DFT results

| Compound | Space group | Case | Method | Remark | Result |
|---|---|---|---|---|---|
| FeCu8 | #139 | (001) slab, slab thickness = 3.5 Å | r²SCAN | not the ground state | net magnetic moment 0.37 μB/atom |
| Ca2IrCuN | P4/mmm | Ru substituting for Ir, 1 in 6 | r²SCAN | - | substitution energy 0.64 eV |
| LaTi2O6 | #121 | - | LDA+U | - | density of states within about 0.4 eV of the Fermi level 0.541 states/eV per atom |
| CuSnBiSe3 | #11 | (001) slab, slab thickness = 8.8 Å | HSE | - | calculated band gap 1.11 eV |
| CrRhPt14 | #123 | neutral vacant platinum site (site 3 of 5), 32 atoms/cell | GGA-PBEsol | doubtful | net spin moment of the cell 3.642 μB |
| ordered GeS0.375Se0.625 | #1 | neutral interstitial oxygen, 32 atoms/cell | B1WC | - | calculated widest gap near the Fermi level 1.828 eV; calculated gap between filled and empty levels 1.828 eV |
| Ti3PtSi4 | #6 | neutral vacant platinum site, 32 atoms/cell | HSE | - | density of states within about 0.4 eV of the Fermi level 0.408 states/eV per atom |
| LiAgCuPS4 | #39 | - | PET-OMat-S+D3(BJ) (machine-learned potential) | - | formation energy -0.54 eV/atom |
| SrVO2H | #123 | manganese-for-vanadium substitution, 1 out of 8 | GGA-PBEsol | doubtful | density of states within about 0.4 eV of the Fermi level 0.403 states/eV per atom; spin polarisation near the Fermi level -0.24 %; net spin moment of the cell 6.472 μB; largest spin moment on one atom 2.502 μB |
| Pu2Ni2Sn | P4/mbm | - | GGA-PBEsol | not the ground state | net magnetic moment 2.04 μB/atom |
| In3Ga2Al3N8 | #35 | neutral aluminum on the gallium site (site 1 of 2), 32 atoms/cell | HSE | - | calculated widest gap near the Fermi level 2.302 eV; calculated gap between filled and empty levels 2.302 eV |
| ZrAuCu | #187 | - | GGA-PBEsol | without LO-TO splitting | highest zone-center phonon frequency 208 cm-1 |